Pb5C4Ge [R3m] by PBE+rVV10L → DOS within ~0.2 eV of EF 0.189 states/eV per atom
TaWO4 [Cmmm] by revPBE → DOS within ~0.2 eV of EF 0.510 states/eV per atom